LDA predicts that Si4C3Ge (Pm) (+2% biaxial strain in the (001) plane) has a density of states within about 0.2 eV of the Fermi energy of 0.117 states/eV per atom. SevenNet-0 (machine-learned potential) predicts that orthorhombic ZrTaSi₄ (zirconium tantalum silicide) (Amm2) (remark: without LO-TO splitting) has an ω_max(Γ) of 363 cm^-1. WC predicts that Hg4As (R-3m) has a density of states within about 0.2 eV of the Fermi energy of 0.472 states/eV per atom. MACE-MPA-0 (machine-learned potential) gives rhombohedral Zr₂Rh₄AlSb (zirconium rhodium aluminum antimonide) (R-3m) ((0001)-plane biaxial strain: -1%) an E_strain of 2.963 meV/atom and an average in-plane stress (tensile positive) of -2.838 GPa.